DFT results

the gas-phase dissociative electron attachment e⁻ + MoO(NMe2) → MoO + NMe2⁻
functional: PBE0-D3(BJ)//ωB97X-D3(BJ)
remark: not checked against measurements
thermodynamic threshold (T = 0 K): 3.12 eV

reaction AsHF(g) + e⁻ → AsF⁻(g) + H(g)
functional: PBE0-D3(BJ)//ωB97X-D3(BJ)
remark: not checked against measurements
thermodynamic threshold (T = 0 K): 1.75 eV

the gas-phase ion-pair formation e⁻ + MgH(NMe2) → MgH⁺ + NMe2⁻ + e⁻
functional: ωB97M-V//ωB97X-D3(BJ)
remark: not checked against measurements
thermodynamic threshold (T = 0 K): 9.34 eV

reaction SiF2(NH2)2(g) + e⁻ → SiF2(NH2)(g) + NH2⁺(g) + 2e⁻
functional: CCSD(T)//ωB97X-D3(BJ)
remark: not checked against measurements
thermodynamic threshold (T = 0 K): 16.19 eV

dissociative electron capture by gaseous ZrF(OH)3 to give Zr(OH)3 + F⁻
functional: ωB97M-V//ωB97X-D3(BJ)
remark: not checked against measurements
thermodynamic threshold (T = 0 K): 3.36 eV

gas-phase ion-pair formation e⁻ + RhCp(CO) → RhCp⁻ + CO⁺ + e⁻
functional: ωB97M-V//ωB97X-D3(BJ)
remark: not checked against measurements; a ground state's spin is unsure
thermodynamic threshold (T = 0 K): 15.40 eV

reaction CF3NO(g) + e⁻ → CF2NO⁻(g) + F(g), parent molecule: trifluoronitrosomethane
functional: B2GP-PLYP-D3(BJ)//ωB97X-D3(BJ)
remark: not checked against measurements
thermodynamic threshold (T = 0 K): 2.12 eV

dissociative electron capture by gaseous GaF2(OH) to give GaF(OH) + F⁻
functional: B2GP-PLYP-D3(BJ)//ωB97X-D3(BJ)
remark: not checked against measurements
thermodynamic threshold (T = 0 K): 1.89 eV

gas-phase dissociative ionization e⁻ + AlCl(SMe) → AlCl + SMe⁺ + 2 e⁻
functional: r2SCAN-D4//ωB97X-D3(BJ)
remark: not checked against measurements
thermodynamic threshold (T = 0 K): 11.11 eV

the gas-phase dissociative electron attachment e⁻ + GeMe3(OMe) → GeMe2(OMe)⁻ + CH3
functional: B2GP-PLYP-D3(BJ)//ωB97X-D3(BJ)
remark: not checked against measurements
thermodynamic threshold (T = 0 K): 1.89 eV

the gas-phase dissociative ionization e⁻ + Nb(O)H3 → Nb(O)H2 + H⁺ + 2 e⁻
functional: PBE0-D3(BJ)//ωB97X-D3(BJ)
remark: not checked against measurements
thermodynamic threshold (T = 0 K): 16.43 eV

gas-phase dissociative ionization e⁻ + Ir(acac)(chd) → Ir(chd) + acac⁺ (rearranged) + 2 e⁻, acac: acetylacetonato, chd: 1,3-cyclohexadiene
functional: r2SCAN-D4//ωB97X-D3(BJ)
remark: not checked against measurements
thermodynamic threshold (T = 0 K): 13.58 eV

dipolar dissociation (DD) channel e⁻ + W(PF3)2 → [PF3]⁻ + [W(PF3)]⁺ + e⁻ (gas phase)
functional: r2SCAN-D4//ωB97X-D3(BJ)
remark: not checked against measurements
thermodynamic threshold (T = 0 K): 8.93 eV

reaction AlH(CF3)(g) + e⁻ → AlH(g) + CF3⁺(g) + 2e⁻
functional: B2GP-PLYP-D3(BJ)//ωB97X-D3(BJ)
remark: not checked against measurements
thermodynamic threshold (T = 0 K): 10.94 eV

reaction Hf(SiH3)4(g) + e⁻ → Hf(SiH3)3(g) + SiH3⁺(g) + 2e⁻
functional: CCSD(T)//ωB97X-D3(BJ)
remark: not checked against measurements
thermodynamic threshold (T = 0 K): 10.71 eV

gas-phase ion-pair formation e⁻ + CH2FCN → CH2FC⁻ (as loosely held pieces) + N⁺ + e⁻, parent molecule: fluoroacetonitrile
functional: B2GP-PLYP-D3(BJ)//ωB97X-D3(BJ)
remark: not checked against measurements
thermodynamic threshold (T = 0 K): 18.79 eV